Simulation summary

TeZn (#216), interstitial Cr; DD-RSH-CAM (remark: the guest may have taken a host atom's site); nearest-neighbour Cr–Zn distance, charge state -1: 2.62 Å